Computed values

crystal, symmetry, case, theory, result
ZnO (zinc oxide), "I4/mmm, #139", -0.8% biaxial strain in the (001) plane, PBEsol, unit-cell edge length a 2.998 angstrom; unit-cell edge length c 4.297 angstrom
TiTaNbC3, "P3m1, #156", "point defect P_C (next to 3 Ta and 3 Ti), P doping level: 16.7%", PBEsol, unit-cell edge length a 3.150 angstrom; unit-cell edge length c 7.998 angstrom; average bond length at the dopant site (6 nearest neighbors) 2.560 angstrom; ΔV/V (per-atom volumes) 7.553 %